DFT-r2SCAN gives VCo₂Bi [No. 139] a volume of 18.2 Å^3/atom.
r2SCAN+rVV10 gives Rb4Y3BiO8 [P63/mmc] an incompressibility of 88 GPa.